DFT results

According to PBEsol on HSE06 geometries, a vanadium dopant on a zirconium site in monoclinic ZrO2 in P2_1/c, monoclinic (charge -1, spin 1, about C1 symmetry, nucleus: O with 2 Zr at 2.03 to 2.05 Å and 1 V at 2.05 Å, 2.05 Å from the atom with the most spin) (remark: the sign means little, as η is near 1) has an e²qQ/h for ¹⁷O of -1.21 MHz.
According to HSE06, a bismuth dopant on an aluminum site in corundum (Al2O3) (charge +1, spin 1/2, about C3 symmetry, nucleus: O with 3 Al at 1.84 to 1.98 Å and 1 Bi at 2.08 Å, 2.08 Å from the atom with the most spin, mean of 3 alike) (remark: the sign means little, as η is near 1) has an e²qQ/h for ¹⁷O of 2.74 MHz and an asymmetry parameter η of 0.90.
According to r²SCAN on HSE06 geometries, W on Hf's site next to interstitial O in HfZrO4 in Pc (polar orthorhombic phase, Hf and Zr in alternate (001) planes, charge -2, spin 1, about C1 symmetry, nucleus: O with 1 W at 2.08 Å, 2 Zr at 2.13 to 2.30 Å and 1 Hf at 2.24 Å, 2.08 Å from the atom with the most spin) has an e²qQ/h for ¹⁷O of -2.76 MHz and a spin density integrated over the atom's Voronoi cell of 0.064 electrons.
At the r²SCAN on HSE06 geometries level, a technetium dopant on a hafnium site in m-HfO2 (charge -1, spin 1, about C1 symmetry, nucleus: O with 3 Hf at 2.08 to 2.13 Å, 2.66 Å from the atom with the most spin) shows an e²qQ/h for ¹⁷O of 1.48 MHz and a spin density integrated over the atom's Voronoi cell of 0.046 electrons.
According to r²SCAN on HSE06 geometries, Al on Si's site next to Y on Zr's site in ZrSiO4 in I41/amd (charge -1, spin 1/2, about Cs symmetry, nucleus: O with 1 Si at 1.63 Å and 2 Zr at 2.13 to 2.31 Å, 2.74 Å from the atom with the most spin, mean of 2 alike) has an e²qQ/h for ¹⁷O of 2.61 MHz and a spin density integrated over the atom's Voronoi cell of 0.042 electrons.
At the PBEsol on HSE06 geometries level, a chromium dopant on a titanium site in tetragonal SrTiO3 in I4/mcm, tetragonal (charge 0, spin 1, about C1 symmetry, nucleus: O with 1 Cr at 1.81 Å, 1 Ti at 2.12 Å and 2 Sr at 2.63 to 2.67 Å, 1.81 Å from the atom with the most spin) (remark: some of the distortion may be the host's own; the sign means little, as η is near 1) shows an e²qQ/h for ¹⁷O of 2.78 MHz.
At the r²SCAN on HSE06 geometries level, a defect pair of a calcium dopant on a gallium site and a zinc dopant on a gallium site in β-Ga2O3 in C2/m, monoclinic (charge -1, spin 1/2, on the Ga site with 4 O at a mean 1.84 Å and the Ga site with 6 O at a mean 2.00 Å, about C1 symmetry, nucleus: O with 3 Ga at 1.86 to 1.98 Å, 2.98 Å from the atom with the most spin) shows an e²qQ/h for ¹⁷O of 5.37 MHz and a spin density integrated over the atom's Voronoi cell of 0.030 electrons.